DFT results

Q: What does DFT-PBEsol give for a W-for-Hf substitution (W(Hf)) in hexagonal CaHfCu4Al2 in P-6m2 (1 of 4 replaced)?
A: The mean density of states in a window of roughly ±0.4 eV centred on E_F is 0.411 states/eV per atom.